DFT results

| crystal | space group | system | functional | remark | defect formation energy [eV] |
|---|---|---|---|---|---|
| tantalum niobium phosphide (TaNbP$_2$) | C2 | neutral $\mathrm{Vac_{Ta}}$ (site 2 of 2), 36-atom cell, from the pure elements | DFT-PBEsol | doubtful | 4.68 |
| platinum bismuth antimonide (Pt$_2$BiSb) | P$\bar{6}$m2 | neutral $\mathrm{Pt_{i}}$, 32-atom cell, from the pure elements | DFT-HSE06 | doubtful: it includes the strain energy of another functional's geometry | 0.68 |
| Rh-Co-Ni-Al compound RhCo$_6$Ni$_2$Al$_3$ | Fmmm | neutral $\mathrm{Vac_{Al}}$ (next to 8 Co, 3 Ni and 1 Rh), 36-atom cell, from the pure elements | r2SCAN+rVV10 | doubtful: it includes the strain energy of another functional's geometry | 2.70 |
| Rh-Pt-Ga compound RhPt$_2$Ga$_2$ | P$\bar{3}$m1 | neutral $\mathrm{Rh_{Ga}}$, 45-atom cell, from the pure elements | DFT-HSE06 | doubtful: it includes the strain energy of another functional's geometry | 3.37 |
| Hf-Mn-Zn compound Hf$_6$MnZn$_5$ | Immm | neutral $\mathrm{Vac_{Zn}}$ (next to 8 Hf, 2 Mn and 4 Zn), 24-atom cell, from the pure elements | DFT-PBEsol | - | 1.74 |
| SiSn | Fmmm | neutral $\mathrm{Vac_{Sn}}$, 32-atom cell, Sn-rich | DFT-HSE06 | doubtful: it includes the strain energy of another functional's geometry | 1.95 |
| gallium aluminum arsenide (Ga$_5$AlAs$_6$) | P31m | neutral $\mathrm{Ga_{As}}$ (site 2 of 3), 36-atom cell, from the pure elements | PBEsol+D3(BJ) | doubtful: it includes the strain energy of another functional's geometry | 2.20 |
| strontium tantalum titanium oxide (Sr$_3$Ta$_2$TiO$_9$) | P$\bar{3}$m1 | neutral $\mathrm{Vac_{O}}$ (next to 1 Ta and 1 Ti), 30-atom cell, from the pure elements | DFT-HSE06 | doubtful: it includes the strain energy of another functional's geometry | 6.63 |